{"compound": "silicon oxycarbide (amorphous, 9 at% C, 0 at% H, model formula Si42C10O64)", "system": "reaction Si-O + NH3 → Si-NH2 + H-O of one molecule with one Si-O bond, single typical site: bond length 1.61 Å, Si under attack with 4 O neighbors, departing O with 2 Si neighbors and a bond angle of 129°", "method": "r2SCAN+rVV10", "remark": "this method missed its lab check on reaction energies; the glass is a bond-switching model; the attacked bond doesn't fully break", "reaction energy relative to the gas-phase molecule and the pristine glass (negative = exothermic) [eV]": 0.81}